{"formula": "Sn2Pt2S7Te", "sg": "Cm", "case": "neutral vacant sulfur site (VS) (site 3 of 5), 24-atom cell", "xc": "r²SCAN", "mean radial shift ⟨Δr⟩ of the defect's first neighbours (negative if inward) [Å]": 0.144, "displacement d_max of the most displaced host atom [Å]": 0.320}
{"formula": "RbCdSbCl6", "sg": "P312", "xc": "PBEsol", "computed band gap Eg [eV]": 3.4}